First-principles data

[binary-encounter-Bethe (BEB) theory on Hartree-Fock orbitals with an ωB97M-V threshold] gaseous AlCl2(NMe3), name: dichloro(trimethylamine)aluminium (remark: not checked against measurements): total electron-impact ionization cross section at 50 eV = 18.3 Å², total electron-impact ionization cross section at 70 eV = 19.2 Å², total electron-impact ionization cross section at 100 eV = 18.5 Å², total electron-impact ionization cross section at 200 eV = 14.4 Å², total electron-impact ionization cross section at 500 eV = 8.29 Å², total electron-impact ionization cross section at 1000 eV = 4.99 Å²
[hybrid DFT (HSE06)] GaAs, W(Ga): zero phonon line (hole capture at charge 0) = 0.89 eV, relaxation energy (hole capture at charge 0) = 0.13 eV, mean phonon energy (hole capture at charge 0) = 24 meV, lower bound on the Huang Rhys factor (hole capture at charge 0) = 5.6, classical barrier to nonradiative capture (hole capture at charge 0) = 1.08 eV, emission peak if radiative (hole capture at charge 0) = 0.76 eV
[DFT (r2SCAN)] amorphous In-Ga-Zn oxide (In:Ga:Zn = 1:3:2), O atom (neighbours Ga at 1.83 Å (which has 3 O), Ga at 1.87 Å (4 O), Zn at 1.99 Å (4 O); 2.79 Å from the defect) at an O vacancy (charge +1; the missing O was bonded to 3 Ga; nearest metals Ga at 1.7 Å, Ga at 1.7 Å, Zn at 3.1 Å, Ga at 3.3 Å and Zn at 3.3 Å) (remark: not checked against measurements; a learned potential made the glass; this form is never the stable one in HSE06): isotropic ¹⁷O hyperfine coupling = -30.8 MHz, principal ¹⁷O hyperfine value (smallest in size) = -20.3 MHz, principal ¹⁷O hyperfine value (middle in size) = -20.6 MHz, principal ¹⁷O hyperfine value (largest in size) = -51.6 MHz
[r2SCAN + Boltzmann transport with a constant relaxation time] LiZrSe2 (P-3m1), r2SCAN structure (remark: this method missed its lab check on Hall coefficients for a constant mean free path; the lattice has imaginary phonons at 295 K in one or more functionals; so anisotropic that a polycrystal's value can lie far from the mean): ordinary weak-field Hall coefficient at 295 K (negative if electron-like) (field along a) = -0.249 ×10⁻¹⁰ m³/C, ordinary weak-field Hall coefficient at 295 K (negative if electron-like) (field along c) = -2.72 ×10⁻¹⁰ m³/C, ordinary weak-field Hall coefficient at 295 K (negative if electron-like) (averaged over directions) = -1.07 ×10⁻¹⁰ m³/C
[ωB97M-V//ωB97X-D3(BJ)] gas-phase dissociation AlMe2(OAc)⁻ → AlMe2⁻ + OAc (remark: not checked against measurements; the ion is at best metastable): dissociation energy at 0 K = 4.91 eV
[RPBE//rev-vdW-DF2] reaction RuCp2* + O* → Ru(Cp)* + cyclo[CH(O)CHCHCHCH]* on Ru(0001) precovered with 5.0 O per nm², periodic surface cell of 1.59 square nanometres (remark: a lower path, on which other bonds change too, may exist; the barrier may be too low, as DFT didn't follow the whole path; only an estimate, as no saddle converged): activation barrier from the separately adsorbed reactants = 2.22 eV
[rev-vdW-DF2//r2SCAN+rVV10] Pt(MeCp)Me3 adsorbed on fluorinated α-Al2O3(0001), with 15.3 bridging F per nm², not dissociated, surface concentration 0.73E14 cm-2 (remark: not checked against measurements): adsorption energy (negative if bound) = -0.40 eV
[DFT (PBEsol)] (101) facet of SiO₂ (α-cristobalite) terminated by NH₂ at an areal density of 4.9 nm⁻², band of the twist of NH2 bonded to Hf and Si (mixed with the rock of NH2 bonded to Hf and Si; one mode per cell) at the reacting site after the step N-H* + Hf(NEtMe)4 → N-Hf(NEtMe)3* + HNEtMe, slab model with a cell area of 1.6 nm² (remark: such values missed their lab check in r2SCAN+rVV10; one of several forms of this termination; the product may have lower forms): harmonic wavenumber = 1033 cm-1
[PBEsol with a finer k-mesh on r2SCAN+rVV10 geometries] ferroelectric Pca2_1 Hf₀.₅Zr₀.₅O₂(111) film sandwiched between Ru(0001) electrodes under short-circuit conditions, 6 cation planes thick, ordered alloy, at -1% biaxial strain, hcp Ru strained to fit the film, abrupt single-domain model, polarization counted from cubic fluorite (remark: the same calculation in r2SCAN+rVV10 missed its lab check; includes any change in the interface's bonding): change in the electron barrier on polarization switching (pointing away from the electrode minus toward it) = -0.20 eV
[ωB97M-V//r2SCAN+rVV10] H-terminated Si(001)-(2×1) with rebonded SB steps, reaction Si2H6(g) + H* → Si2H5* + H2(g) (exchange with a surface group; the molecule's Si atom gives one of its own H atoms to the leaving group, and takes the surface's) at a surface Si atom that is rebonded to a step, 4.73 nm² simulation cell (remark: not checked against measurements): activation barrier (from the adsorbed state) = 2.30 eV, transition-state energy (relative to the separated reactants) = 1.77 eV, reverse barrier (from the adsorbed products) = 2.14 eV, overall barrier (largest rise from any state to a later one, desorption included) = 2.30 eV
[r2SCAN+rVV10//rev-vdW-DF2] OC(O)CC(O)CF2O adsorbed on Cu(111) (remark: the same calculation in rev-vdW-DF2 missed its lab check): formation energy (against H2O(g), CH4(g), HF(g) and H2(g)) = 8.79 eV
[rev-vdW-DF2] dissociation of SiH₂N(C(CH₃)(NCH(CH₃)₂))(CH(CH₃)₂)* into SiHN(C(CH₃)(NCH(CH₃)₂))(CH(CH₃)₂)* and H* on the Co(0001) surface (remark: the barrier may be far too high, as the path may not begin at the reactant's lowest pose): Si-H distance in the transition state (breaking bond) = 2.10 Å, magnitude of the transition state's imaginary frequency (rigid slab) = 439 cm-1, net Bader charge on the adsorbate in the transition state = -0.40 e, zero-point correction to the forward barrier = -0.10 eV
[ωB97M-V//PBE0-D3(BJ)] gas-phase reaction WCl5 → WCl4 + Cl (remark: spin-orbit coupling is treated only roughly): reaction enthalpy at 298 K = 255.7 kJ/mol
[DFT (r2SCAN)] amorphous InGaZnO₄ quenched at 270 K/ps, O atom (bonded to 2 In, 1 Ga and 1 Zn; 2.96 Å from the defect) at interstitial H (charge -1; as H on metal; nearest metals Zn at 1.7 Å, In at 1.8 Å, Zn at 2.9 Å, Ga at 3.2 Å and In at 3.4 Å) (remark: not checked against measurements; a learned potential made the glass; usually not the lowest form at this charge; includes a lasting rearrangement of the glass; without the cell's charged background, about 0.2 eV higher per unit of positive charge; with the core hole its sign may differ): initial-state O 1s binding-energy shift (relative to its element's mean in the defect-free film) = -0.02 eV, initial-state O 1s binding-energy shift (relative to the same atom without the defect) = 0.22 eV
[r2SCAN+rVV10] substrate-free ZrO₂ film with a thickness of 6 cation layers, cut parallel to the (001) plane of the polar Pca21 crystal, polar axis c, with 1 × (3 O replaced by 2 N) on each face per 27 Å² cell, faces named by its polarization as cut (remark: not checked against measurements; the film left that phase as it relaxed, and what it became depends on the search): mean bond length of N bound to 4 cations (at the polarization's positive face) = 2.17 Å, mean Bader charge of N bound to 4 cations (at the polarization's positive face) = -1.73 e, mean bond length of O bound to 2 cations (at the polarization's positive face) = 2.05 Å, mean Bader charge of O bound to 2 cations (at the polarization's positive face) = -1.30 e, mean bond length of O bound to 3 cations (at the polarization's positive face) = 2.09 Å, mean Bader charge of O bound to 3 cations (at the polarization's positive face) = -1.32 e
[r2SCAN with HSE06 band edges] WO₃ (P2₁/c), Asᵢ (remark: a lower state may be missing; a further charge may be stable): highest stable charge = 3 e, lowest stable charge = 0.00 e
[PBE0-D3(BJ)//ωB97X-D3(BJ)] gaseous Cu(hfac), name: (hexafluoroacetylacetonato)copper (remark: not checked against measurements): vertical electron affinity = 0.99 eV, adiabatic electron affinity = 1.56 eV, anion vertical detachment energy = 1.95 eV
[r2SCAN+rVV10//rev-vdW-DF2] decomposition of chemisorbed or physisorbed AlClF₂ to surface-bound AlF₂ and Cl on Al/Ir-terminated IrAl(110) (remark: this method puts whole depositions too far uphill): reaction energy (each species adsorbed separately) = 0.06 eV
[r2SCAN+rVV10] monoclinic P21/c ZrO₂ co-doped with Ga (6.25%) and Ta (6.25%) on the cation sublattice, relaxed lattice parameters and positions (zero stress), one Zr₂₈Ga₂Ta₂O₆₄ SQS, no configurational averaging (remark: not checked against measurements): Hill bulk modulus = 181 GPa, Hill shear modulus = 84 GPa
[ωB97M-V/C-PCM//B3LYP-D4] wet chemical oxidation of the Si-Si bond in silicon (cluster model Si(SiH₃)₂(OH)-SiH₃) by aqueous HO₂⁻, stepwise oxidation, etchant concentration 1 mol/L, no extra explicit H2O (remark: this method missed its lab check; with so few waters the separated reactants lie too high, so the etchant seems too reactive): Gibbs energy of the reactant complex relative to the separated reactants (25 °C) = -49.9 kJ/mol, Gibbs energy of the first transition state relative to the separated reactants (Si-O forms and H transfer, 25 °C) = -7.2 kJ/mol, Gibbs energy of the intermediate relative to the separated reactants (adduct, 25 °C) = -58.6 kJ/mol, Gibbs energy of the second transition state relative to the separated reactants (Si-O forms, Si-Si breaks, O-O breaks and H transfer, 25 °C) = -48.5 kJ/mol, Gibbs energy of the product complex relative to the separated reactants (25 °C) = -569.2 kJ/mol
[DFT (r2SCAN)] H interstitial near the amorphous Al₂O₃/amorphous InGaZn₄O₇ interface, depth of 0.8 Å in amorphous Al₂O₃ from interface 1, 1 O neighbor(s) in charge state +1, 1 Ga neighbor(s) in charge state -1 (remark: one site in one model; one charge is only metastable; includes a wider rearrangement of the stack; the same calculation in HSE06 missed its lab check): transition level above valence band of amorphous InGaZn4O7 (+1/-1) = 2.09 eV
[r2SCAN+rVV10//rev-vdW-DF2] conversion of adsorbed Mo(NH)F₂ to adsorbed Mo(HF)NF on Mo/N-terminated β-Mo₂N(001) (remark: this method puts whole depositions too far uphill): reaction energy (each species adsorbed separately) = 1.88 eV
[B2GP-PLYP-D3(BJ)//ωB97X-D3(BJ)] gas-phase electron-impact dissociative ionization e + C₂F₅ → CF₃CF⁺ + F + 2e, parent molecule: pentafluoroethyl radical (remark: not checked against measurements): thermochemical threshold energy at 0 K = 15.13 eV
[rev-vdW-DF2] decomposition of chemisorbed or physisorbed CHOH to surface-bound COH and H on Al/Ni-terminated NiAl(110) (remark: not checked against measurements): reaction energy (each species adsorbed separately) = -0.02 eV